Computed values

r²SCAN+D3(BJ) predicts that LuBiO<sub>2</sub>I<sub>2</sub> (P4mm, #99) has a formation energy per atom of -2.1 eV per atom. HSE06 predicts that BeMg<sub>3</sub>TeS<sub>3</sub> (R3m, #160) has a formation energy per atom of -1.2 eV per atom. r²SCAN+rVV10 gives Ti2PdCu (P4/mmm) (remark: doubtful: it includes the strain energy of another functional's geometry) a formation energy per atom of -0.3 eV per atom. HSE06 gives KSrNb<sub>2</sub>O<sub>6</sub> (P4/mmm, #123) a near-Fermi-level density of states (DOS, window half-width ≈ 0.2 eV) of 0.156 states/eV per atom.